DFT results

ZnYSbTe [P3m1] by r2SCAN+rVV10 => mass per unit volume 5.77 g cm⁻³, atomization energy per atom 3.76 eV atom⁻¹
NaPdPb [P21/m] by PBEsol => mass per unit volume 7.47 g cm⁻³, electronic density of states at the Fermi level N(E_F) 0.40 per eV per atom
Pb8PtCs6 [R-3] by r2SCAN+rVV10 => mass per unit volume 6.43 g cm⁻³, E_hull (compound itself excluded from the hull) 78 meV per atom, atomization energy per atom 2.67 eV atom⁻¹, electronic density of states at the Fermi level N(E_F) 0.70 per eV per atom
Sr2Rb4Sb2O [I4/mmm] by PBEsol => mass per unit volume 4.51 g cm⁻³
UB2 [P6/mmm] by r²SCAN => mass per unit volume 12.90 g cm⁻³, atomization energy per atom 6.55 eV atom⁻¹, electronic density of states at the Fermi level N(E_F) 0.656 per eV per atom [expt.: density 12.71 g/cm³ (AlB2 type, theoretical (X-ray) density), cohesive energy 430.3 kcal/mol (derived from formation enthalpy at 298 K)]
CuIr4B2 [C2/m] by r²SCAN => mass per unit volume 16.93 g cm⁻³, atomization energy per atom 6.52 eV atom⁻¹, electronic density of states at the Fermi level N(E_F) 0.497 per eV per atom
Al3ScO6 [P1] by PBEsol => mass per unit volume 2.68 g cm⁻³
Ag3Ti4O [P-3m1] by r²SCAN => mass per unit volume 7.17 g cm⁻³, E_hull (compound itself excluded from the hull) 79 meV per atom, atomization energy per atom 4.47 eV atom⁻¹, electronic density of states at the Fermi level N(E_F) 0.43 per eV per atom
PtCs2P2 [Pmma] by r²SCAN => mass per unit volume 4.87 g cm⁻³, E_hull (compound itself excluded from the hull) 46 meV per atom, atomization energy per atom 3.40 eV atom⁻¹
InTe [C2/m] by r2SCAN+rVV10 => mass per unit volume 6.25 g cm⁻³, atomization energy per atom 2.98 eV atom⁻¹ [expt.: InTe (I4/mcm): density 6.29 g/cm³ (298 K)]
WSrBa2O6 [Fm-3m] by r²SCAN => mass per unit volume 6.68 g cm⁻³, E_hull (compound itself excluded from the hull) 23 meV per atom, atomization energy per atom 6.06 eV atom⁻¹
NbGa3Ra3Si2O14 [P1] by r²SCAN => mass per unit volume 6.17 g cm⁻³, E_hull (compound itself excluded from the hull) 20 meV per atom, atomization energy per atom 5.78 eV atom⁻¹